Simulation summary

ZrSiO4 in I4_1/amd, defect pair of a P dopant on a Si site and a F dopant on an O site, charge -1, spin 1/2, about C1 symmetry, nucleus: Zr with 7 O at 2.14 to 2.33 Å and 1 F at 2.18 Å, with the most spin
functional: r²SCAN on HSE06 geometries
remark: this charge is never the stable one
atomic spin population (Voronoi partitioning): 0.345 electrons

gaseous SnH3(SiH3), name: trihydrido(silyl)tin
functional: binary-encounter-Bethe (BEB) theory on Hartree-Fock orbitals with an ωB97M-V threshold
remark: this method missed its lab check
peak electron-impact TICS: 9.73 Å²

amorphous In-Ga-Zn oxide (In:Ga:Zn = 5:1:3), Zn atom (bonded to 4 O; 2.71 Å from the defect) at an O vacancy with one H 3.0 Å away (charge -1; as H on metal; the missing O was bonded to 1 Ga and 2 Zn; the metals nearest to the vacant site are Ga at 1.6 Å, Zn at 1.7 Å, Zn at 2.0 Å, Zn at 3.0 Å and Zn at 3.2 Å)
functional: LAK on r²SCAN geometries
remark: such values missed their lab check; a learned potential made the glass; it may ionize in a larger cell; metals trap two of the electrons, and in HSE06 such forms are almost never as stable as charge +1
⁶⁷Zn quadrupolar coupling constant C_Q: 25.0 MHz

amorphous In-Ga mixed oxide with a molar In-to-Ga ratio of 1:1, O atom (bonded to 2 In and 1 Ga; 3.33 Å from the defect) at an O vacancy holding two H (charge +2; as one H on metal and a hydroxyl; the missing O was bonded to 3 In and 1 Ga; nearest metals In at 2.0 Å, In at 2.2 Å, Ga at 2.4 Å, In at 2.8 Å and In at 3.8 Å)
functional: LAK on r²SCAN geometries
remark: such values missed their lab check; a learned potential made the glass
oxygen-17 quadrupolar coupling C_Q: 4.36 MHz